Simulation summary

| Formula | System | Method | Remark | Activation barrier from the separately adsorbed reactants [eV] |
|---|---|---|---|---|
| acac_ad + NH3_ad → Hacac_ad + NH2_ad on the (111) surface of Ir | Hacac: acetylacetone (enol), acac: acetylacetonate | optB88-vdW//rev-vdW-DF2 | the same calculation in rev-vdW-DF2 missed its lab check | 1.04 |
| the reaction CHCCHCCCHCHO* + O* → CHCCHCCCHCO* + OH* on Ru(10-11) | - | r2SCAN+rVV10//rev-vdW-DF2 | the same calculation in rev-vdW-DF2 missed its lab check; a lower path, on which other bonds change too, may exist; the barrier may be far too high, as the path may not begin at the reactant's lowest pose | 1.72 |
| reaction Mo(EtCp)* + O* → Mo(cyclo[C(CH2CH2)CHCHCHCH])* + OH* on Mo(110) | - | RPBE//rev-vdW-DF2 | - | 2.06 |
| AlH3I* + TaI4* → TaHI4* + AlH2I* on Al3Ta(110) (Al termination) | - | r2SCAN+rVV10//rev-vdW-DF2 | the same calculation in rev-vdW-DF2 missed its lab check | 0.92 |
| the reaction CH3C(O)O* + O* → CH2C(O)O* + OH* on Rh(211) | - | rev-vdW-DF2 | this method missed its lab check | 1.55 |
| Al(CH3)2* + RuF5* → Al(CH3)2F* + RuF4* on RuAl(100) (Al termination) | - | rev-vdW-DF2 | this method missed its lab check; a lower minimum lies just before the saddle | 0.36 |
| Mo(OH)Cl4(a) + H(a) → MoCl4(a) + H2O(a) reaction on the Si-terminated (10-11) slab of hexagonal MoSi2 | - | r2SCAN+rVV10//rev-vdW-DF2 | the same calculation in rev-vdW-DF2 missed its lab check; the surface itself rearranges; the saddle is only one stage's, and another may be higher; DFT didn't follow the whole path | 2.20 |
| Langmuir–Hinshelwood step NH3* + F* → NH2* + HF* on the Ni-terminated (100) face of δ-Ni2Si (lattice parameters b < a < c) | - | RPBE//rev-vdW-DF2 | - | 1.22 |
| reaction NH3* + Br* → NH2* + HBr* on the Al/Sc-terminated Al3Sc(111) surface | - | RPBE//rev-vdW-DF2 | - | 1.67 |
| reaction of W(OH)* with H* forming W* and H2O* on W(110) | - | r2SCAN+rVV10//rev-vdW-DF2 | the same calculation in rev-vdW-DF2 missed its lab check; the saddle is only one stage's, and another may be higher; DFT didn't follow the whole path | 2.18 |
| reaction of adsorbed NH3 with adsorbed I to form adsorbed NH2 and adsorbed HI on the Al-terminated (001) surface of θ-phase CuAl2 | - | optB88-vdW//rev-vdW-DF2 | the same calculation in rev-vdW-DF2 missed its lab check; the barrier may be too low, as DFT didn't follow the whole path; a lower minimum lies just before the saddle | 1.70 |
| the reaction TiH(N(CH3)2)2Cl* + H* → Ti(N(CH3)2)2Cl* + H2* on Al-terminated γ-TiAl(110) | - | optB88-vdW//rev-vdW-DF2 | the same calculation in rev-vdW-DF2 missed its lab check; the saddle is only one stage's, and another may be higher; DFT didn't follow the whole path | 1.37 |